First-principles data

Ta(C2H5)(CH3)3Cl* dissociation to Ta(CH3)3Cl* + C2H5* on Al3Ta(110)-Al by optB88-vdW//rev-vdW-DF2 (remark: the same calculation in rev-vdW-DF2 missed its lab check) -> transition-state energy relative to the adsorbed reactant 0.34 eV
reaction TaHCp2* → TaH(Cp)* + (Cp)* on Si-terminated TaSi2(10-12) by rev-vdW-DF2 (remark: this method missed its lab check; the barrier may be far too high, as the path may not begin at the reactant's lowest pose) -> transition-state energy relative to the adsorbed reactant 0.97 eV